r2SCAN+rVV10 run on O vacancy near the interface of amorphous HfO2 on monolayer WSe2, 5.0 Å into the amorphous HfO2 from interface 2, at a site bonded to 3 Hf (remark: one site in one model; one charge is only metastable; the same calculation in HSE06 missed its lab check) finished: +1/0 transition energy above the valence-band top of single-layer WSe2 = 1.48 eV